Computed values

Within r²SCAN+rVV10, monoclinic C2H2N4O3 [P21/c] is found to have a shear modulus of 9.8 GPa, a Young's modulus of 25.6 GPa, a Poisson ratio of 0.30, a density of 2.00 g/cm³, a hydrostatic bulk modulus of 20.5 GPa and a universal anisotropy index of 6.0.

LaPt2Al4 [Pnma] was studied in r²SCAN, where its electrons per atom (filled shells, La 5d) equals 2.2, its band centre from the Fermi level (filled shells, La 5d) equals -2.25 eV, its electrons per atom (filled shells, La 4f) equals 0.2, its band centre from the Fermi level (filled shells, La 4f) equals -1.69 eV, its electrons per atom (filled shells, Pt 5d) equals 9.0 and its band centre from the Fermi level (filled shells, Pt 5d) equals -4.16 eV.

RbKBiO3 [C2/c] was studied in r²SCAN, where its states at Fermi level with spin-orbit coupling equals 0.17 per eV per atom.

Within r²SCAN, monoclinic Y4RuSb [C2/c] is found to have an electrons per atom (filled shells, Y 4d) of 2.0, a band centre from the Fermi level (filled shells, Y 4d) of -1.74 eV, an electrons per atom (filled shells, Ru 4d) of 7.4, a band centre from the Fermi level (filled shells, Ru 4d) of -2.20 eV, an electrons per atom (filled shells, Sb 5s) of 1.5 and a band centre from the Fermi level (filled shells, Sb 5s) of -9.83 eV.

In2SnBr2Cl2 [C2/m] was studied in HSE, where its computed least direct gap equals 2.13 eV, its computed band gap with spin-orbit coupling equals 2.07 eV and its computed least direct gap with spin-orbit coupling equals 2.10 eV.

Within r²SCAN, monoclinic Y2CoGa2 [C2/m] is found to have a nearest neighbours (Co–Ga) of 2.43 Å and a nearest neighbours (Y–Ga) of 2.97 Å.

cubic AgCd [Pm-3m] was studied in r²SCAN, where its unscreened plasma energy of free electrons equals 9.31 eV, its lowest plasmon equals 6.94 eV, its plasmonic quality −ε1/ε2 at 633 nm equals 0.64, its sunlight absorbed by an opaque piece equals 18 %, its daylight through a 10 nm film equals 30 % and its mean interband ε2 from 800 to 2500 nm equals 0.25.

Within r²SCAN, orthorhombic TiCu2Al3 [Cmmm] is found to have an interband ε2 (0.5 eV) of 32, an interband ε2 (0.75 eV) of 24, an interband ε2 (1 eV) of 22, an interband ε2 (1.25 eV) of 19, an interband ε2 (1.5 eV) of 20 and an interband ε2 (2 eV) of 19.

Within r²SCAN, rhombohedral VMn4Co10Ga5 [R-3m] is found to have a plasma frequency of 2.23 eV, a rms Fermi velocity of 2.12 ×10⁵ m/s, a resistivity times mean free path of 23.2 ×10⁻¹⁶ Ω m², a lowest plasma frequency of 0.33 eV, a highest plasma frequency of 2.73 eV and a resistivity times mean free path along best axis of 15.6 ×10⁻¹⁶ Ω m².

Au2SnSb [P4/mmm] was studied in r²SCAN, where its electrons per atom (filled shells, Au 5d) equals 9.6, its band centre from the Fermi level (filled shells, Au 5d) equals -4.88 eV, its electrons per atom (filled shells, Sn 5s) equals 1.8, its band centre from the Fermi level (filled shells, Sn 5s) equals -7.04 eV, its electrons per atom (filled shells, Sn 5p) equals 2.5 and its band centre from the Fermi level (filled shells, Sn 5p) equals -3.46 eV.

Within r²SCAN, MgCu4Al [F-43m] is found to have a permittivity at 633 nm (ε1) of -13 and a permittivity at 633 nm (ε2) of 26.

Within r²SCAN, rhombohedral K6RuF12 [R-3] is found to have a magnetisation of 0.12 T and a spin polarisation at Fermi level of -100 %.

trigonal BaAgInF6 [P312] was studied in r²SCAN, where its energy above hull equals 64 meV/atom, its cohesive energy equals 4.28 eV/atom and its density equals 4.73 g/cm³.

Within r²SCAN+rVV10, hexagonal ordered W0.5Mo0.5Te1.5Se0.5 [P-6m2] is found to have an energy above hull of 34 meV/atom, a cohesive energy of 4.40 eV/atom, a density of 8.44 g/cm³ and a formation energy with spin-orbit coupling of -0.283 eV/atom.

Within r²SCAN, orthorhombic BiCuO2 [Immm] is found to have a quadrupole coupling size (Cu) of 51.2 MHz, a highest NQR line (Cu) of 25.7 MHz, a field gradient Vzz (O) of 5.15 ×10²¹ V/m², a field gradient's asymmetry (O) of 0.44, a quadrupole coupling size (O) of 3.19 MHz and a highest NQR line (O) of 0.922 MHz.

RbGa2P5O16 [Pc] was studied in r²SCAN, where its formation energy equals -2.35 eV per atom.